First-principles data

Compound & System & Method & Remark & Result \\
\hline
MoF6 adsorbed on Si0.5Ge0.5(100), with OH on each dimer's Si and H on its Ge, on alternate sides of the row & coverage 0.82 per nm², intact & r²SCAN+rVV10 & the gap nearly closes, so it's sensitive to the cell and method; one random arrangement of the alloy; at best metastable, as a reacted form is lower in r2SCAN+rVV10 & dispersion component of the adsorption energy from the nonlocal correlation functional -0.22 eV \\
HfCp(NMe2)3 adsorbed on fluorinated rutile SnO2(110), with 4.7 terminal F and 4.7 bridging F per nm² & molecular adsorption, coverage 0.78 nm⁻² & r²SCAN+rVV10 & the gap nearly closes, so it's sensitive to the cell and method; at best metastable, as a reacted form is lower in r2SCAN+rVV10 & dispersion component of the adsorption energy from the nonlocal correlation functional -0.60 eV \\
InMe3 adsorbed on bare WC(0001), ending in W & coverage 1.14 per nm², reacted: split into InCH3 (on W) and 2 × CH3 (on W), 2 In-C bonds opened & r²SCAN+rVV10 & - & dispersion component of the adsorption energy from the nonlocal correlation functional -0.72 eV \\
adsorbed F2 on clean GaN(10-10) & coverage 1.01 per nm², reacted: split into 2 × F (on Ga), 1 F-F bond opened & r²SCAN+rVV10 & - & dispersion component of the adsorption energy from the nonlocal correlation functional -0.08 eV \\
atomic Cl adsorbed on hydroxylated wurtzite ZnO(0001), with 5.6 bridging OH per nm² & coverage of 0.92 × 10¹⁴ cm⁻² & r²SCAN+rVV10 & the program warned about an electronic state; a self-trapped state could be lower; the gap nearly closes, so it's sensitive to the cell and method; the slab has an unscreened polarization field; a bond of the surface opens & dispersion component of the adsorption energy from the nonlocal correlation functional -0.14 eV; ΔZPE_ads 0.02 eV \\